Ca2YbCu2O4Cl2 [I4/mmm] by DFT-r2SCAN -> volume 14.4 Å³ per atom
Cd2CoNpO6 [P2_1/c] by r2SCAN+U -> volume 12.3 Å³ per atom
Au2CuSc3Zn3 [P-62m] by DFT-r2SCAN -> volume 17.4 Å³ per atom
Cr3Na2NbSe8 [P2/m] by DFT-r2SCAN -> volume 23.4 Å³ per atom
Ba2LuO6Re [Fm-3m] by DFT-r2SCAN -> volume 14.3 Å³ per atom
AgCl5K2Pb [Cmc2_1] by r2SCAN+rVV10 -> volume 27.4 Å³ per atom
F3N2Pd [C2/m] by r2SCAN+rVV10 -> volume 14.4 Å³ per atom
La4PdSn3 [Pmm2] by DFT-r2SCAN -> volume 30.9 Å³ per atom
As2ScZr [P4/mmm] by DFT-r2SCAN -> volume 20.3 Å³ per atom
Br6CaPuTl [P-31c] by r2SCAN+rVV10 -> volume 36.5 Å³ per atom
Mg5WIr6 [Immm] by DFT-r2SCAN -> volume 14.8 Å³ per atom
Rb2DyErSe4 [P2/m] by r2SCAN+rVV10 -> volume 29.7 Å³ per atom
AgGa2Zn6 [Immm] by DFT-r2SCAN -> volume 16.4 Å³ per atom
Rb2CrSe3 [Cmcm] by r2SCAN+rVV10 -> volume 30.2 Å³ per atom
As2BaCrNi [I-4m2] by DFT-r2SCAN -> volume 21.1 Å³ per atom
CuNb2S6 [C2/m] by r2SCAN+rVV10 -> volume 19.3 Å³ per atom